## C at the coincidence-site interface joining Rh(111) to TiN(001), most stable interstitial site, one solute atom per 1.00 nm², matched at 16:11 surface cells, rotated by 4.3°, TiN strained by 2.4% and -0.8%
r2SCAN results
remark: not checked against measurements; an idealized interface, with no sites tried inside the TiN
segregation energy from an interstitial site in bulk Rh (negative if bound): -0.66 eV